Calculated properties

Task: estimate the DFT (PBEsol) result for Cu2Mo3Se4 (P-1) (r2SCAN structure, axes a < b < c).
Answer: average carrier speed at the Fermi level 1.52 ×10⁵ m/s